Calculated properties

When Hf3TiSi4O16 (P-4m2) is calculated with DFT-HSE06, the net magnetic moment μ is 0.00 μB per atom.
When Ru₂B₃ (R3̄m) is calculated with DFT-r2SCAN, the net magnetic moment μ is 0.00 μB per atom.
When Ga8As7P (F-43m) is calculated with DFT-r2SCAN, the net magnetic moment μ is 0.00 μB per atom.
We ran DFT-r2SCAN on KAsP₂O₇ (P2₁/c) and found that its net magnetic moment μ is 0.00 μB per atom.